CH₂C adsorbate on a Sc/Si-terminated ScSi(010) slab (bulk axes c < a < b) / rev-vdW-DF2 (remark: this method missed its lab check) / formation energy referenced to gas-phase CH₄ and H₂ 2.44 eV
amorphous InZnO_x (In/Zn = 2/1), O atom (bonded to 4 In; 3.21 Å from the defect) at an O vacancy holding one H (charge -1; as H on metal; the missing O was bonded to 3 In and 1 Zn; nearest metals Zn at 1.8 Å, In at 1.8 Å, In at 2.2 Å, Zn at 2.9 Å and In at 3.2 Å) / r²SCAN (remark: such values missed their lab check; a learned potential made the glass; it may ionize in a larger cell; metals trap two of the electrons, and in HSE06 such forms are almost never as stable as charge +1) / ¹⁷O quadrupole coupling constant (C_Q) -2.21 MHz / ηQ 0.39
the product complex of the gas-phase ligand exchange Pt(acac)2 + AlH(CH3)2 → PtH(acac) + Al(acac)(CH3)2, singlet; acac: acetylacetonate / PBE0-D3(BJ)//ωB97X-D3(BJ) (remark: not checked against measurements) / H_rel (298 K, separated reactants as zero) -276.8 kJ mol⁻¹
gallium monoarsenide (GaAs), titanium-for-gallium substitution (Ti(Ga)), N↑ − N↓ equivalent to 0 μB at q = +1 and 1 μB at q = 0 / HISS (remark: such values missed their lab check) / lattice relaxation energy in charge state +1, starting from the relaxed structure of charge state 0 0.16 eV / Huang–Rhys factor in charge state +1, starting from the geometry of charge state 0 7.0 / effective harmonic phonon energy of the q = +1 potential energy curve in the +1/0 configuration coordinate diagram 22 meV / lattice relaxation energy in charge state 0, starting from the relaxed structure of charge state +1 0.16 eV / Huang–Rhys factor in charge state 0, starting from the geometry of charge state +1 7.1 / effective harmonic phonon energy of the q = 0 potential energy curve in the +1/0 configuration coordinate diagram 22 meV